Relaxed structures from a DFT study of CH3CH2CH2CH3 adsorbed on Rh(100)

They can include metastable forms and reference structures, such as a clean host or a free molecule. Learned potentials proposed many of the starting structures, and made any amorphous part.

A slab (C4H10Rh80), relaxed in rev-vdW-DF2 with the first 48 atoms held:
94
Lattice="10.7803 0 0 0 10.7803 0 0 0 25" pbc="T T F"
Rh 0 0 6
Rh 2.695 0 6
Rh 5.39 0 6
Rh 8.085 0 6
Rh 0 2.695 6
Rh 2.695 2.695 6
Rh 5.39 2.695 6
Rh 8.085 2.695 6
Rh 0 5.39 6
Rh 2.695 5.39 6
Rh 5.39 5.39 6
Rh 8.085 5.39 6
Rh 0 8.085 6
Rh 2.695 8.085 6
Rh 5.39 8.085 6
Rh 8.085 8.085 6
Rh 1.347 1.347 7.906
Rh 4.043 1.347 7.906
Rh 6.738 1.347 7.906
Rh 9.433 1.347 7.906
Rh 1.347 4.043 7.906
Rh 4.043 4.043 7.906
Rh 6.738 4.043 7.906
Rh 9.433 4.043 7.906
Rh 1.347 6.738 7.906
Rh 4.043 6.738 7.906
Rh 6.738 6.738 7.906
Rh 9.433 6.738 7.906
Rh 1.347 9.433 7.906
Rh 4.043 9.433 7.906
Rh 6.738 9.433 7.906
Rh 9.433 9.433 7.906
Rh 0 0 9.811
Rh 2.695 0 9.811
Rh 5.39 0 9.811
Rh 8.085 0 9.811
Rh 0 2.695 9.811
Rh 2.695 2.695 9.811
Rh 5.39 2.695 9.811
Rh 8.085 2.695 9.811
Rh 0 5.39 9.811
Rh 2.695 5.39 9.811
Rh 5.39 5.39 9.811
Rh 8.085 5.39 9.811
Rh 0 8.085 9.811
Rh 2.695 8.085 9.811
Rh 5.39 8.085 9.811
Rh 8.085 8.085 9.811
Rh 1.347 1.346 11.733
Rh 4.042 1.347 11.732
Rh 6.739 1.348 11.731
Rh 9.433 1.348 11.733
Rh 1.346 4.042 11.731
Rh 4.043 4.043 11.732
Rh 6.738 4.044 11.733
Rh 9.432 4.042 11.733
Rh 1.348 6.737 11.732
Rh 4.043 6.74 11.74
Rh 6.736 6.739 11.734
Rh 9.432 6.737 11.732
Rh 1.349 9.432 11.734
Rh 4.042 9.43 11.74
Rh 6.737 9.433 11.733
Rh 9.433 9.433 11.732
Rh 2.692 0.005 13.559
Rh 5.397 0.009 13.553
Rh 8.087 0 13.556
Rh 10.779 -0.001 13.557
Rh 0.001 2.695 13.557
Rh 2.696 2.695 13.555
Rh 5.389 2.695 13.555
Rh 8.085 2.695 13.557
Rh 2.688 5.381 13.553
Rh 5.393 5.386 13.559
Rh 8.087 5.391 13.557
Rh 10.779 5.39 13.556
Rh 2.682 8.085 13.572
Rh 5.403 8.085 13.572
Rh 8.089 8.085 13.555
Rh 10.776 8.085 13.555
H 2.829 7.867 15.828
H 5.255 8.292 15.826
H 4.377 5.844 15.995
H 3.707 10.316 16.002
H 2.792 5.549 16.755
C 3.711 6.151 16.827
C 3.419 7.643 16.76
C 4.668 8.514 16.76
C 4.376 10.006 16.831
H 5.295 10.608 16.758
H 2.753 7.941 17.589
H 5.336 8.213 17.587
H 4.222 5.885 17.766
H 3.868 10.269 17.773

A slab (C4H10Rh80), relaxed in rev-vdW-DF2 with the first 48 atoms held:
94
Lattice="10.7803 0 0 0 10.7803 0 0 0 25" pbc="T T F"
Rh 0 0 6
Rh 2.695 0 6
Rh 5.39 0 6
Rh 8.085 0 6
Rh 0 2.695 6
Rh 2.695 2.695 6
Rh 5.39 2.695 6
Rh 8.085 2.695 6
Rh 0 5.39 6
Rh 2.695 5.39 6
Rh 5.39 5.39 6
Rh 8.085 5.39 6
Rh 0 8.085 6
Rh 2.695 8.085 6
Rh 5.39 8.085 6
Rh 8.085 8.085 6
Rh 1.347 1.347 7.906
Rh 4.043 1.347 7.906
Rh 6.738 1.347 7.906
Rh 9.433 1.347 7.906
Rh 1.347 4.043 7.906
Rh 4.043 4.043 7.906
Rh 6.738 4.043 7.906
Rh 9.433 4.043 7.906
Rh 1.347 6.738 7.906
Rh 4.043 6.738 7.906
Rh 6.738 6.738 7.906
Rh 9.433 6.738 7.906
Rh 1.347 9.433 7.906
Rh 4.043 9.433 7.906
Rh 6.738 9.433 7.906
Rh 9.433 9.433 7.906
Rh 0 0 9.811
Rh 2.695 0 9.811
Rh 5.39 0 9.811
Rh 8.085 0 9.811
Rh 0 2.695 9.811
Rh 2.695 2.695 9.811
Rh 5.39 2.695 9.811
Rh 8.085 2.695 9.811
Rh 0 5.39 9.811
Rh 2.695 5.39 9.811
Rh 5.39 5.39 9.811
Rh 8.085 5.39 9.811
Rh 0 8.085 9.811
Rh 2.695 8.085 9.811
Rh 5.39 8.085 9.811
Rh 8.085 8.085 9.811
Rh 1.347 1.348 11.733
Rh 4.042 1.349 11.732
Rh 6.739 1.347 11.732
Rh 9.434 1.347 11.733
Rh 1.349 4.042 11.733
Rh 4.043 4.045 11.735
Rh 6.738 4.043 11.731
Rh 9.434 4.041 11.732
Rh 1.349 6.737 11.732
Rh 4.045 6.737 11.738
Rh 6.736 6.739 11.739
Rh 9.432 6.738 11.732
Rh 1.346 9.434 11.732
Rh 4.043 9.433 11.731
Rh 6.738 9.431 11.735
Rh 9.431 9.432 11.734
Rh -0.001 -0.001 13.557
Rh 2.696 0.001 13.557
Rh 5.39 0.004 13.554
Rh 8.084 0.002 13.556
Rh 0.001 2.696 13.557
Rh 2.696 2.694 13.557
Rh 5.391 2.691 13.555
Rh 8.085 2.694 13.556
Rh 2.689 5.388 13.561
Rh 5.397 5.379 13.57
Rh 8.092 5.384 13.553
Rh 10.779 5.391 13.556
Rh 0.003 8.084 13.556
Rh 2.69 8.089 13.553
Rh 5.381 8.098 13.569
Rh 8.093 8.088 13.564
H 5.565 5.551 15.814
H 5.333 8.007 15.818
H 7.706 7.099 15.94
H 3.201 6.474 16.034
C 5.72 7.498 16.744
H 3.372 4.891 16.835
C 5.215 6.06 16.755
C 7.236 7.625 16.798
H 7.56 8.676 16.764
C 3.701 5.94 16.867
H 5.705 5.499 17.571
H 5.261 8.059 17.578
H 7.645 7.17 17.714
H 3.335 6.386 17.805

A slab (C4H10Rh80), relaxed in rev-vdW-DF2 with the first 48 atoms held:
94
Lattice="10.7803 0 0 0 10.7803 0 0 0 25" pbc="T T F"
Rh 0 0 6
Rh 2.695 0 6
Rh 5.39 0 6
Rh 8.085 0 6
Rh 0 2.695 6
Rh 2.695 2.695 6
Rh 5.39 2.695 6
Rh 8.085 2.695 6
Rh 0 5.39 6
Rh 2.695 5.39 6
Rh 5.39 5.39 6
Rh 8.085 5.39 6
Rh 0 8.085 6
Rh 2.695 8.085 6
Rh 5.39 8.085 6
Rh 8.085 8.085 6
Rh 1.347 1.347 7.906
Rh 4.043 1.347 7.906
Rh 6.738 1.347 7.906
Rh 9.433 1.347 7.906
Rh 1.347 4.043 7.906
Rh 4.043 4.043 7.906
Rh 6.738 4.043 7.906
Rh 9.433 4.043 7.906
Rh 1.347 6.738 7.906
Rh 4.043 6.738 7.906
Rh 6.738 6.738 7.906
Rh 9.433 6.738 7.906
Rh 1.347 9.433 7.906
Rh 4.043 9.433 7.906
Rh 6.738 9.433 7.906
Rh 9.433 9.433 7.906
Rh 0 0 9.811
Rh 2.695 0 9.811
Rh 5.39 0 9.811
Rh 8.085 0 9.811
Rh 0 2.695 9.811
Rh 2.695 2.695 9.811
Rh 5.39 2.695 9.811
Rh 8.085 2.695 9.811
Rh 0 5.39 9.811
Rh 2.695 5.39 9.811
Rh 5.39 5.39 9.811
Rh 8.085 5.39 9.811
Rh 0 8.085 9.811
Rh 2.695 8.085 9.811
Rh 5.39 8.085 9.811
Rh 8.085 8.085 9.811
Rh 1.347 1.348 11.731
Rh 4.043 1.347 11.732
Rh 6.74 1.348 11.734
Rh 9.432 1.35 11.739
Rh 1.346 4.043 11.734
Rh 4.042 4.043 11.732
Rh 6.738 4.042 11.732
Rh 9.433 4.041 11.739
Rh 1.348 6.737 11.733
Rh 4.042 6.739 11.733
Rh 6.736 6.738 11.732
Rh 9.433 6.737 11.732
Rh 1.349 9.432 11.732
Rh 4.043 9.432 11.733
Rh 6.737 9.434 11.733
Rh 9.433 9.434 11.732
Rh 2.696 0.001 13.557
Rh 5.389 0.001 13.557
Rh 0.013 2.689 13.57
Rh 2.699 2.695 13.554
Rh 5.386 2.695 13.555
Rh 8.074 2.701 13.572
Rh 0.003 5.398 13.561
Rh 2.697 5.389 13.556
Rh 5.389 5.389 13.557
Rh 8.081 5.396 13.554
Rh 2.695 8.085 13.557
Rh 5.391 8.086 13.557
Rh 8.086 8.084 13.556
Rh 10.779 8.087 13.555
Rh 0.004 10.775 13.554
Rh 8.082 10.773 13.56
H 10.696 2.67 15.822
H 8.232 2.758 15.82
H 9.297 0.452 16.014
H 9.641 4.983 15.977
H 7.701 0.518 16.808
C 8.761 2.428 16.757
C 10.167 3.016 16.753
C 10.203 4.537 16.823
H 0.452 4.923 16.78
C 8.729 0.908 16.85
H 10.755 2.581 17.581
H 8.173 2.875 17.579
H 9.191 0.556 17.787
H 9.737 4.906 17.75

A slab (C4H10Rh80), relaxed in rev-vdW-DF2 with the first 48 atoms held:
94
Lattice="10.7803 0 0 0 10.7803 0 0 0 25" pbc="T T F"
Rh 0 0 6
Rh 2.695 0 6
Rh 5.39 0 6
Rh 8.085 0 6
Rh 0 2.695 6
Rh 2.695 2.695 6
Rh 5.39 2.695 6
Rh 8.085 2.695 6
Rh 0 5.39 6
Rh 2.695 5.39 6
Rh 5.39 5.39 6
Rh 8.085 5.39 6
Rh 0 8.085 6
Rh 2.695 8.085 6
Rh 5.39 8.085 6
Rh 8.085 8.085 6
Rh 1.347 1.347 7.906
Rh 4.043 1.347 7.906
Rh 6.738 1.347 7.906
Rh 9.433 1.347 7.906
Rh 1.347 4.043 7.906
Rh 4.043 4.043 7.906
Rh 6.738 4.043 7.906
Rh 9.433 4.043 7.906
Rh 1.347 6.738 7.906
Rh 4.043 6.738 7.906
Rh 6.738 6.738 7.906
Rh 9.433 6.738 7.906
Rh 1.347 9.433 7.906
Rh 4.043 9.433 7.906
Rh 6.738 9.433 7.906
Rh 9.433 9.433 7.906
Rh 0 0 9.811
Rh 2.695 0 9.811
Rh 5.39 0 9.811
Rh 8.085 0 9.811
Rh 0 2.695 9.811
Rh 2.695 2.695 9.811
Rh 5.39 2.695 9.811
Rh 8.085 2.695 9.811
Rh 0 5.39 9.811
Rh 2.695 5.39 9.811
Rh 5.39 5.39 9.811
Rh 8.085 5.39 9.811
Rh 0 8.085 9.811
Rh 2.695 8.085 9.811
Rh 5.39 8.085 9.811
Rh 8.085 8.085 9.811
Rh 1.347 1.346 11.734
Rh 4.042 1.345 11.735
Rh 6.738 1.349 11.732
Rh 9.433 1.349 11.733
Rh 1.345 4.042 11.731
Rh 4.044 4.042 11.732
Rh 6.739 4.043 11.733
Rh 9.431 4.042 11.733
Rh 1.349 6.74 11.735
Rh 4.042 6.74 11.736
Rh 6.738 6.736 11.731
Rh 9.433 6.737 11.733
Rh 1.35 9.433 11.738
Rh 4.041 9.433 11.739
Rh 6.737 9.433 11.73
Rh 9.434 9.433 11.732
Rh 2.691 0.011 13.575
Rh 5.397 0 13.556
Rh 8.085 -0.001 13.555
Rh 10.774 -0.001 13.555
Rh 0.001 2.695 13.557
Rh 2.695 2.703 13.553
Rh 5.389 2.693 13.557
Rh 8.085 2.695 13.557
Rh 0 5.391 13.557
Rh 2.694 5.382 13.552
Rh 5.39 5.388 13.557
Rh 8.086 5.391 13.557
Rh 2.688 8.076 13.578
Rh 5.402 8.087 13.553
Rh 8.086 8.085 13.555
Rh 10.774 8.086 13.556
H 2.906 8.105 15.7
H 2.592 10.649 15.768
H 5.135 7.03 16.244
H 4.832 9.588 16.293
H 3.772 5.984 16.708
C 3.322 8.12 16.753
C 3.017 10.648 16.806
C 4.269 6.942 16.927
H 3.509 0.839 16.951
C 3.974 9.477 16.986
H 2.431 8.007 17.396
H 2.151 10.583 17.483
H 4.66 6.899 17.956
H 4.399 9.501 18.006

A slab (C4H10Rh80), relaxed in rev-vdW-DF2 with the first 48 atoms held:
94
Lattice="10.7803 0 0 0 10.7803 0 0 0 25" pbc="T T F"
Rh 0 0 6
Rh 2.695 0 6
Rh 5.39 0 6
Rh 8.085 0 6
Rh 0 2.695 6
Rh 2.695 2.695 6
Rh 5.39 2.695 6
Rh 8.085 2.695 6
Rh 0 5.39 6
Rh 2.695 5.39 6
Rh 5.39 5.39 6
Rh 8.085 5.39 6
Rh 0 8.085 6
Rh 2.695 8.085 6
Rh 5.39 8.085 6
Rh 8.085 8.085 6
Rh 1.347 1.347 7.906
Rh 4.043 1.347 7.906
Rh 6.738 1.347 7.906
Rh 9.433 1.347 7.906
Rh 1.347 4.043 7.906
Rh 4.043 4.043 7.906
Rh 6.738 4.043 7.906
Rh 9.433 4.043 7.906
Rh 1.347 6.738 7.906
Rh 4.043 6.738 7.906
Rh 6.738 6.738 7.906
Rh 9.433 6.738 7.906
Rh 1.347 9.433 7.906
Rh 4.043 9.433 7.906
Rh 6.738 9.433 7.906
Rh 9.433 9.433 7.906
Rh 0 0 9.811
Rh 2.695 0 9.811
Rh 5.39 0 9.811
Rh 8.085 0 9.811
Rh 0 2.695 9.811
Rh 2.695 2.695 9.811
Rh 5.39 2.695 9.811
Rh 8.085 2.695 9.811
Rh 0 5.39 9.811
Rh 2.695 5.39 9.811
Rh 5.39 5.39 9.811
Rh 8.085 5.39 9.811
Rh 0 8.085 9.811
Rh 2.695 8.085 9.811
Rh 5.39 8.085 9.811
Rh 8.085 8.085 9.811
Rh 6.738 1.344 11.73
Rh 9.434 1.348 11.732
Rh 1.348 1.35 11.733
Rh 4.04 1.35 11.734
Rh 1.348 4.043 11.744
Rh 4.041 4.043 11.739
Rh 6.738 4.043 11.73
Rh 9.434 4.043 11.735
Rh 1.348 6.735 11.733
Rh 4.041 6.735 11.734
Rh 6.738 6.741 11.73
Rh 9.434 6.738 11.732
Rh 1.347 9.433 11.73
Rh 4.044 9.433 11.732
Rh 6.738 9.433 11.734
Rh 9.431 9.433 11.732
Rh 5.39 0 13.557
Rh 8.085 0 13.557
Rh 2.699 2.67 13.573
Rh 5.399 2.695 13.554
Rh 8.081 2.696 13.554
Rh 10.77 2.683 13.564
Rh 2.698 5.414 13.57
Rh 5.398 5.391 13.554
Rh 8.081 5.389 13.554
Rh 10.772 5.402 13.562
Rh 0.001 8.089 13.556
Rh 2.694 8.093 13.555
Rh 5.39 8.085 13.557
Rh 8.085 8.085 13.557
Rh 0.001 10.776 13.556
Rh 2.694 10.772 13.555
H 2.675 3.1 15.73
H 2.679 4.9 15.768
H 0.113 3.109 16.011
H 0.119 4.899 16.053
H 4.937 3.985 16.316
C 2.765 3.988 16.418
C 0.229 3.989 16.68
C 4.136 3.969 17.074
C 1.582 3.967 17.379
H 10.167 3.974 17.386
H 4.267 3.062 17.684
H 4.272 4.845 17.726
H 1.659 3.066 18.014
H 1.664 4.835 18.058
